Simulation summary

Formula, Case, Theory, Remark, Result
amorphous InGaZnO4 of low density (4.75 g/cm³), "O atom (bonded to 1 In, 2 Ga and 1 Zn; 3.30 Å from the defect) at interstitial H (charge -1; as a hydroxyl; nearest metals Ga at 2.4 Å, Zn at 2.5 Å, In at 2.5 Å, Zn at 3.0 Å and In at 3.0 Å)", HSE06 on r²SCAN geometries, "such values missed their lab check; a learned potential made the glass; it may ionize in a larger cell; metals trap two of the electrons, and in HSE06 such forms are almost never as stable as charge +1", ¹⁷O quadrupole coupling constant (C_Q) -3.68 MHz
amorphous SiO2 with 4.1 OH/nm², "(cyclopentadienyl)trimethoxohafnium adsorbed on a full inhibitor layer of (dimethylamino)trimethylsilane (bound by SiMe3(NMe2) + H* → SiC3H9* + C2H7N; 2.8 per nm²), slab cell with a surface area of 1.45 nm²", transition-state theory on HSE06-D3(BJ)//r²SCAN+rVV10, not checked against measurements; one patch of a glass that a learned potential made; the slab has a lower form; with estimated vibrations, Arrhenius desorption activation energy of the intact molecule at 250 °C 0.65 eV; common logarithm of k_des in s⁻¹ for the molecularly adsorbed species leaving intact at 150 °C 10.5; common logarithm of k_des in s⁻¹ for the molecularly adsorbed species leaving intact at 250 °C 12.0; common logarithm of k_des in s⁻¹ for the molecularly adsorbed species leaving intact at 350 °C 13.0